First-principles data

gas-phase HI addition to MoO2(acac)2 forming MoO(acac)2(OH)I, acac: acetylacetonate by transition-state theory with Eckart tunneling on ωB97M-V//ωB97X-D3(BJ) (remark: not checked against measurements; may be far slower at low pressure) → log₁₀[k_∞(100 °C)/(cm³ molec⁻¹ s⁻¹)] -23.3, log₁₀[k_∞(200 °C)/(cm³ molec⁻¹ s⁻¹)] -21.4, log₁₀[k_∞(300 °C)/(cm³ molec⁻¹ s⁻¹)] -20.1, log₁₀[k_∞(400 °C)/(cm³ molec⁻¹ s⁻¹)] -19.2
gas-phase conversion of the N,N'-dimethylacetamidinate complex Ir(Me-amd)(CO)2 to IrH(Me-amd)(SiHCl2)(CO)2 by oxidative addition of SiH2Cl2, Me-amd: N,N'-dimethylacetamidinate by transition-state theory with Eckart tunneling on PW6B95-D3(BJ)//ωB97X-D3(BJ) (remark: the same calculation in ωB97M-V missed its lab check on rates; may be far slower at low pressure) → log₁₀[k_∞(100 °C)/(cm³ molec⁻¹ s⁻¹)] -19.7, log₁₀[k_∞(200 °C)/(cm³ molec⁻¹ s⁻¹)] -18.8, log₁₀[k_∞(300 °C)/(cm³ molec⁻¹ s⁻¹)] -18.2, log₁₀[k_∞(400 °C)/(cm³ molec⁻¹ s⁻¹)] -17.8
the gas-phase protolysis Ti(N(CH3)2)2Cl2 + HI → Ti(N(CH3)2)Cl2I + HN(CH3)2 by transition-state theory with Eckart tunneling on r2SCAN-D4//ωB97X-D3(BJ) (remark: the same calculation in ωB97M-V missed its lab check on rates; overstated, as the saddle lies below the reactants) → log₁₀[k_∞(100 °C)/(cm³ molec⁻¹ s⁻¹)] -10.3, log₁₀[k_∞(200 °C)/(cm³ molec⁻¹ s⁻¹)] -10.9, log₁₀[k_∞(300 °C)/(cm³ molec⁻¹ s⁻¹)] -11.3, log₁₀[k_∞(400 °C)/(cm³ molec⁻¹ s⁻¹)] -11.6
gas-phase formation of SnClI3 and HCl from SnCl2I2 and HI by protonolysis by transition-state theory with Eckart tunneling on ωB97M-V//ωB97X-D3(BJ) (remark: this method missed its lab check on rates) → log₁₀[k_∞(100 °C)/(cm³ molec⁻¹ s⁻¹)] -25.3, log₁₀[k_∞(200 °C)/(cm³ molec⁻¹ s⁻¹)] -22.9, log₁₀[k_∞(300 °C)/(cm³ molec⁻¹ s⁻¹)] -21.3, log₁₀[k_∞(400 °C)/(cm³ molec⁻¹ s⁻¹)] -20.1
the gas-phase protolysis ReF6 + H2O2 → Re(OOH)F5 + HF by transition-state theory with Eckart tunneling on PW6B95-D3(BJ)//ωB97X-D3(BJ) (remark: the same calculation in ωB97M-V missed its lab check on rates; strong spin-orbit coupling is left out) → log₁₀[k_∞(100 °C)/(cm³ molec⁻¹ s⁻¹)] -22.4, log₁₀[k_∞(200 °C)/(cm³ molec⁻¹ s⁻¹)] -20.7, log₁₀[k_∞(300 °C)/(cm³ molec⁻¹ s⁻¹)] -19.5, log₁₀[k_∞(400 °C)/(cm³ molec⁻¹ s⁻¹)] -18.7
metathesis reaction TaH2Br3 + SiH4 → TaH3Br2 + SiH3Br in the gas phase by transition-state theory with Eckart tunneling on ωB97M-V//ωB97X-D3(BJ) (remark: not checked against measurements) → log₁₀[k_∞(100 °C)/(cm³ molec⁻¹ s⁻¹)] -24.6, log₁₀[k_∞(200 °C)/(cm³ molec⁻¹ s⁻¹)] -22.2, log₁₀[k_∞(300 °C)/(cm³ molec⁻¹ s⁻¹)] -20.6, log₁₀[k_∞(400 °C)/(cm³ molec⁻¹ s⁻¹)] -19.5
gas-phase formation of SiHCl2OCH2CH3 and H2 from SiH2Cl2 and CH3CH2OH by protonolysis by transition-state theory with Eckart tunneling on PBE0-D3(BJ)//ωB97X-D3(BJ) (remark: the same calculation in ωB97M-V missed its lab check on rates) → log₁₀[k_∞(100 °C)/(cm³ molec⁻¹ s⁻¹)] -28.2, log₁₀[k_∞(200 °C)/(cm³ molec⁻¹ s⁻¹)] -25.5, log₁₀[k_∞(300 °C)/(cm³ molec⁻¹ s⁻¹)] -23.7, log₁₀[k_∞(400 °C)/(cm³ molec⁻¹ s⁻¹)] -22.4
protolysis WO2Cl2 + CH3C(O)OH → WO2(CH3C(O)O)Cl + HCl (gas phase) by transition-state theory with Eckart tunneling on PBE0-D3(BJ)//ωB97X-D3(BJ) (remark: the same calculation in ωB97M-V missed its lab check on rates; a lower saddle may exist) → log₁₀[k_∞(100 °C)/(cm³ molec⁻¹ s⁻¹)] -18.7, log₁₀[k_∞(200 °C)/(cm³ molec⁻¹ s⁻¹)] -17.9, log₁₀[k_∞(300 °C)/(cm³ molec⁻¹ s⁻¹)] -17.3, log₁₀[k_∞(400 °C)/(cm³ molec⁻¹ s⁻¹)] -16.9
the gas-phase protolysis HfCl2F2 + HF → HfClF3 + HCl by transition-state theory with Eckart tunneling on PBE0-D3(BJ)//ωB97X-D3(BJ) (remark: the same calculation in ωB97M-V missed its lab check on rates; overstated, as the saddle lies below the reactants) → log₁₀[k_∞(100 °C)/(cm³ molec⁻¹ s⁻¹)] -11.9, log₁₀[k_∞(200 °C)/(cm³ molec⁻¹ s⁻¹)] -12.1, log₁₀[k_∞(300 °C)/(cm³ molec⁻¹ s⁻¹)] -12.2, log₁₀[k_∞(400 °C)/(cm³ molec⁻¹ s⁻¹)] -12.3
abstraction reaction Nb(CH3)3Cl2 + CH3 → Nb(CH2)(CH3)2Cl2 + CH4 in the gas phase by transition-state theory with Eckart tunneling on PBE0-D3(BJ)//ωB97X-D3(BJ) (remark: not checked against measurements) → log₁₀[k_∞(100 °C)/(cm³ molec⁻¹ s⁻¹)] -14.9, log₁₀[k_∞(200 °C)/(cm³ molec⁻¹ s⁻¹)] -14.5, log₁₀[k_∞(300 °C)/(cm³ molec⁻¹ s⁻¹)] -14.1, log₁₀[k_∞(400 °C)/(cm³ molec⁻¹ s⁻¹)] -13.8
gas-phase abstraction Ti(CH3)2Cp2 + NH2 → Ti(CH2)(CH3)Cp2 + NH3 by transition-state theory with Eckart tunneling on PW6B95-D3(BJ)//ωB97X-D3(BJ) (remark: not checked against measurements) → log₁₀[k_∞(100 °C)/(cm³ molec⁻¹ s⁻¹)] -14.3, log₁₀[k_∞(200 °C)/(cm³ molec⁻¹ s⁻¹)] -14.1, log₁₀[k_∞(300 °C)/(cm³ molec⁻¹ s⁻¹)] -13.9, log₁₀[k_∞(400 °C)/(cm³ molec⁻¹ s⁻¹)] -13.7
gas-phase ligand exchange Rh(Me-amd)(CO)2 + GeH4 → RhH(CO)2 + GeH3N(C(CH3)(NCH3))(CH3), Me-amd: N,N'-dimethylacetamidinate by transition-state theory with Eckart tunneling on ωB97M-V//ωB97X-D3(BJ) (remark: not checked against measurements) → log₁₀[k_∞(100 °C)/(cm³ molec⁻¹ s⁻¹)] -23.5, log₁₀[k_∞(200 °C)/(cm³ molec⁻¹ s⁻¹)] -20.7, log₁₀[k_∞(300 °C)/(cm³ molec⁻¹ s⁻¹)] -19.4, log₁₀[k_∞(400 °C)/(cm³ molec⁻¹ s⁻¹)] -18.5